- amorphous SiO$_{2}$ surface with an OH density of 4.1 nm⁻², reaction O-H* + RuO4 → O-RuO3(OH)* at a full inhibitor layer of methanesulfonic acid (bound by MeSO3H + OH* → CH3SO3* + H2O; 3.4 per nm²), surface cell area 1.45 nm², p = 10 Pa: transition-state theory on optB88-vdW//r2SCAN+rVV10 (remark: not checked against measurements; one patch of a glass that a learned potential made; the product can fall back, so it assumes a further step that takes 1 s; the slab has a lower form; with estimated vibrations) log10 of the net rate per site in s⁻¹, ignoring competing reactions (150 °C) -28.5, log10 of the net rate per site in s⁻¹, ignoring competing reactions (250 °C) -25.3, log10 of the net rate per site in s⁻¹, ignoring competing reactions (350 °C) -23.2